Formula	Symmetry	Case	Method	Result
Co5IrTi6	Immm	-	GGA-PBEsol	longest Ir bond length in the first coordination shell 2.967 Å
IrSi	P2_1/c	biaxially strained by +1.2% in the (001) plane	r²SCAN	longest Ir bond length in the first coordination shell 2.739 Å; strain component in the direction normal to (001) -1.337 %
B19 IrW	Pmma	uniaxial strain ε = +1.2% along [001]	r²SCAN	longest Ir bond length in the first coordination shell 2.827 Å; mean lateral strain ε_lat -0.282 %
Al2Co3Ir2Pt	Pmmm	biaxially strained by +0.5% in the (001) plane	r²SCAN	longest Ir bond length in the first coordination shell 2.735 Å; strain component in the direction normal to (001) -0.595 %
Al4Ba2CuIr	Amm2	-	r²SCAN	longest Ir bond length in the first coordination shell 2.542 Å
AlCa2Ir2	Immm	uniaxial strain ε = +1.5% along [001]	r²SCAN	longest Ir bond length in the first coordination shell 2.599 Å; mean lateral strain ε_lat -0.266 %
B2Ir3	Imma	uniaxial strain ε = -1% along [001]	r²SCAN	longest Ir bond length in the first coordination shell 2.315 Å; mean lateral strain ε_lat 0.284 %
arsenopyrite-type IrN2	-	uniaxial strain ε = -0.5% along [010]	HSE	longest Ir bond length in the first coordination shell 2.100 Å; mean lateral strain ε_lat 0.068 %